Calculated properties

[r²SCAN+rVV10] C13H18BrClO3 (P21, no. 4): volume = 9.3 Å³ per atom
[r²SCAN] RhPtGe2 (rhodium platinum germanide) (Pmc21, no. 26): permittivity at 633 nm (ε1) = 13, permittivity at 633 nm (ε2) = 19